Simulation summary

[r2SCAN ΔSCF on r2SCAN+rVV10 geometries] clean RuAl(110) surface, surface Ru atom (bonded to 6 Al and 4 Ru, and to Br of the adsorbate; level with the adsorbate-free surface's top heavy atom; one of 3 alike) beside reacted SiBr4 (split into BrSi (on Ru), 2 × Br (on Al and Ru) and Br (on Ru)), coverage 1.00 per nm² (remark: its lab check passed, but had no case like this; other products may be lower): Ru 3d5/2 binding energy shift relative to the substrate peak = 0.06 eV, Ru 3d5/2 CLS in the initial-state approximation, relative to the substrate peak = 0.16 eV, relaxation contribution to the Ru 3d5/2 chemical shift with respect to the substrate peak = -0.10 eV